DFT results

formula; case; theory; remark; result
surface reaction CHCCH(ads) + O(ads) → CHCC(ads) + OH(ads) on Mo(111); -; r²SCAN+rVV10//rev-vdW-DF2; the same calculation in rev-vdW-DF2 missed its lab check; activation energy E_a (reference: reactants adsorbed separately) 1.27 eV
aminated monoclinic HfO2(001), with 3.8 bridging NH2 and 3.8 bridging OH per nm²; "band of the wag of NH2 bonded to two Hf (mixed with the twist of NH2 bonded to two Hf; 4 modes per cell), 1.1 nm² per periodic cell"; GGA-PBEsol; not checked against measurements; infrared intensity I_⊥ (per cell, field perpendicular to the surface plane) 2.5 km/mol